Simulation summary

RbTaNb12O33 (space group Pmmm) by hybrid DFT (HSE06) → theoretical VBM–CBM gap 3.20 eV
CuCd2AlTe4 (space group I-42m) by DFT (r2SCAN) → volume per atom 31.1 A^3/atom
Pb3Zr2TiO12 (space group Pc) by r2SCAN+rVV10 → magnetic moment 0.00 μB/atom
Li2CdSnTe4 (space group I-42m) by r2SCAN+rVV10 → theoretical VBM–CBM gap 1.18 eV
BaCaH4 (space group P21/m) by DFT (r2SCAN) → formation energy -0.61 eV atom⁻¹
wurtzite ZnTe (space group P63mc) by r2SCAN+rVV10 → density 5.67 g cm⁻³, energy above the lowest-energy combination of other phases 6 meV per atom, E_coh per atom 2.60 eV atom⁻¹; vs experiment: ZnTe (F-43m): density = 5.51 g/cm³ (300 K); ZnTe (ZnS type, F-43m): cohesive energy = 109 kcal/mol (atomization enthalpy at 298 K, thermochemical cycle)
FeB-type LaSi (space group Pnma) by a learned potential, on slabs that it relaxed and DFT didn't → area-weighted surface energy of the Wulff shape (MLIP-relaxed slabs, no DFT relaxation) 1.18 J/m², percentage area of the dominant form in the equilibrium habit, from slabs optimised with a machine-learned interatomic potential and not DFT 24 %, flatness of the Wulff construction from slabs optimized with a machine-learned interatomic potential and not with DFT 1.13, Wulff shape elongation (MLIP-relaxed slabs, no DFT relaxation) 1.05, ECS sphericity from MLFF-relaxed slabs without DFT relaxation 0.95
CdAl (space group P4/nmm) by r2SCAN+rVV10 → volume per atom 18.6 A^3/atom
Mg9Hg8Br18 (space group P-3m1), (0001) face by DFT (r2SCAN) → specific surface energy 0.03 J/m²
MgGe2W3O12 (space group R-3c) by DFT (r2SCAN) → magnetic moment 0.00 μB/atom
Ba2Ac5As3S4 (space group I4/mmm) by DFT (r2SCAN) → volume per atom 31.8 A^3/atom
Bi2Ni6O9 (space group P-3) by r2SCAN+U, with faces that a learned potential relaxed and DFT didn't → 5 nm particle formation energy from slabs optimized with a machine learning potential rather than DFT -1.094 eV atom⁻¹
MgGa3SnP5 (space group P1) by an optimally tuned hybrid (PBE-based, with a spin-orbit correction) → theoretical lowest direct band gap minus fundamental band gap from the optimally tuned hybrid 0.00 eV
CuAg7In24As16Se16 (space group P-42m) by HSEsol → density 5.73 g cm⁻³, energy above the lowest-energy combination of other phases 8 meV per atom
Ag2MgHf3Se8 (space group R-3m) by hybrid DFT (HSE06) → magnetic moment 0.00 μB/atom
hexagonal ZrO by DFT (r2SCAN) → magnetic moment 0.00 μB/atom